Simulation summary

[RPA@r2SCAN] rhombohedral Ta₂VMo₂ (R-3m): formation energy per atom = -0.09 eV per atom
[DFT (r2SCAN)] orthorhombic Na₂ZnSiS₂Se₂ (Fmm2): formation energy per atom = -0.97 eV per atom
[SCAN] hexagonal CaCuAl (P-6m2) (remark: doubtful: it includes the strain energy of another functional's geometry): formation energy per atom = -0.22 eV per atom
[optB86b-vdW] rhombohedral La₂Rh₃Ni (R-3m): formation energy per atom = -0.65 eV per atom
[hybrid DFT (HSE06)] cubic Mg₆Ga₂N (Fm-3m): formation energy per atom = -0.25 eV per atom
[HSE06+D3(BJ)] monoclinic PdPt₂TeS₅ (Cm): formation energy per atom = -0.46 eV per atom
[DFT (r2SCAN)] BeCu2GeTe4 (I-42m): formation energy per atom = -0.18 eV per atom
[PET-OMAD-S (machine-learned potential)] WMoAl2 (Cmmm): formation energy per atom = 0.02 eV per atom
[PET-OMat-S (machine-learned potential)] NiAuCd2 (R3m): formation energy per atom = 0.09 eV per atom
[optB86b-vdW] Hg6Se2Te3S (C2) (remark: doubtful: it includes the strain energy of another functional's geometry): formation energy per atom = -0.05 eV per atom
[r2SCAN+rVV10] Hf3Ru2Cu (P4/mmm): formation energy per atom = -0.60 eV per atom
[DFT-PBEsol] ScZnAlO4 (Imma): formation energy per atom = -2.79 eV per atom
[hybrid DFT (HSE06)] TiMo2AlC2 (P63/mmc): formation energy per atom = -0.55 eV per atom
[hybrid DFT (HSE06)] monoclinic ordered Bi₂Se₀.₅Te₂.₅ (C2/m): formation energy per atom = -0.19 eV per atom
[DFT (r2SCAN)] orthorhombic LuRhPtAu (Pmmm): formation energy per atom = -0.86 eV per atom
[hybrid DFT (HSE06)] hexagonal Zr₃N₂S (P6₃/mmc) (remark: doubtful: it includes the strain energy of another functional's geometry): formation energy per atom = -1.78 eV per atom